DFT results

A Cl atom (in Cl5W; bonded to W; Cl-W 2.34 Å) of reacted WCl6 (split into Cl5W (on Hf and O) and Cl (on Hf)) on amorphous HfO2 with 6.7 OH per nm² (coverage 0.84 per nm²) was studied in r²SCAN+rVV10 (remark: one small patch, and a learned potential made the glass; other products may be lower), where its height along the surface normal, measured from the adsorbate-free slab's topmost heavy atom equals 2.3 angstrom.